First-principles data

CuAl₃Se₅ in P1
functional: DFT-r2SCAN
stiffness matrix element C24: 8.7 GPa
stiffness matrix element C25: -0.6 GPa
stiffness matrix element C26: 0.2 GPa
stiffness matrix element C34: -9.6 GPa
stiffness matrix element C35: 0.8 GPa
stiffness matrix element C36: 0.3 GPa

Sr₃ScTi₂O₉ in P3̄m1
functional: DFT-r2SCAN
stiffness matrix element C11: 292 GPa
stiffness matrix element C12: 96.7 GPa
stiffness matrix element C13: 104 GPa
stiffness matrix element C33: 278 GPa
stiffness matrix element C44: 105 GPa
stiffness matrix element C14: -11.5 GPa

Ti₂Zn₅Sn in Pbam
functional: DFT-r2SCAN
stiffness matrix element C44: 75.0 GPa
stiffness matrix element C55: 78.8 GPa
stiffness matrix element C66: 55.4 GPa

HoIrIn in P6̄2m
functional: DFT-r2SCAN
stiffness matrix element C11: 174 GPa
stiffness matrix element C12: 107 GPa
stiffness matrix element C13: 102 GPa
stiffness matrix element C33: 146 GPa
stiffness matrix element C44: 49.7 GPa